Computed values

amorphous InGaZnO4 with a low mass density of 4.75 g cm⁻³, O atom (neighbours Zn at 1.92 Å (which has 4 O), In at 2.00 Å (4 O), In at 2.08 Å (5 O); 2.39 Å from the defect) at an O vacancy (charge +2; the missing O was bonded to 3 In; nearest metals In at 2.4 Å, In at 2.6 Å, In at 2.9 Å, Zn at 3.1 Å and In at 4.0 Å), 1 eV smearing, energy calibration from the experimental ZnO peak position by LAK with a full core hole on r²SCAN geometries (remark: not checked against measurements; a learned potential made the glass) → peak cross-section of the O K-edge absorption (1st of 4 peaks) 0.28 Mb, peak cross-section of the O K-edge absorption (2nd of 4 peaks) 0.86 Mb, peak cross-section of the O K-edge absorption (3rd of 4 peaks) 0.85 Mb, peak cross-section of the O K-edge absorption (4th of 4 peaks) 0.43 Mb